Calculated properties

With DFT (PBE), we obtain for the (001) facet of carobbiite (KF) (16.3 Å film) a surface formation energy of 0.18 J/m^2.
Calculations on neutral interstitial H in Nb2W in P-3m1, No. 164 (under +1% of biaxial strain in the (0001) plane ({111} on the underlying cubic axes), 27-atom cell, W-rich) with DFT (PBE) yield a defect formation energy of -0.16 eV.
Calculations on a two-dimensional crystal of TiSSe in P3m1, No. 156 (2 layers) with PBE+D3(BJ) (remark: doubtful) yield an electron work function of 5.39 eV.
With DFT (PBEsol), we obtain for a neutral Ti vacancy in a sheet of TiSe2 (36-atom cell) an out-of-plane distance between the outermost atoms of 3.128 angstrom, a mean outward relaxation of the nearest neighbours around the defect of 0.015 angstrom and a largest atomic shift in the host crystal of 0.075 angstrom.
With DFT (r2SCAN), we obtain for Ge2Bi2Se5 in P-3m1 an electron band mass of 0.17 m_0.
Calculations on a (11-20)-oriented AlGa2N3 surface in P3m1, No. 156 (6.3 Å film) with DFT (PBEsol) yield a mean distance to the closest neighbouring atom of 1.856 angstrom, a separation of the film's two opposite outermost atomic planes of 4.859 angstrom and a minimum atomic pair distance r_min of 1.796 angstrom.
Calculations on the (110) surface of rock-salt PbTe in Fm-3m (9.3 Å film) with revPBE (remark: doubtful: it includes the strain energy of another functional's geometry) yield a surface formation energy of 0.12 J/m^2.
Calculations on a (11-20)-oriented AlGaNP surface in P3m1, No. 156 (7.0 Å film) with DFT (r2SCAN) yield a valence band maximum below the vacuum level of 5.56 eV.
With DFT (PBE), we obtain for a (001)-oriented monoclinic Ag2CO3 surface (10.0 Å film) a conduction band minimum below the vacuum level of 4.96 eV.
Calculations on a neutral Si vacancy (site 3 of 13) in GeSi13 in R3m, No. 160 (42-atom cell, Si-rich) with MACE-MPA-0 (machine-learned potential) yield a defect formation energy of 2.67 eV.
With DFT (PBEsol), we obtain for a (110)-oriented Ta surface in Im-3m, No. 229 (11.6 Å film) a density of states within about 0.2 eV of the Fermi energy of 1.330 states/eV per atom.
With DFT (LDA), we obtain for a neutral N vacancy in WN in P3m1, No. 156 (36-atom cell, N-rich) (remark: doubtful: it includes the strain energy of another functional's geometry) a defect formation energy of 2.83 eV.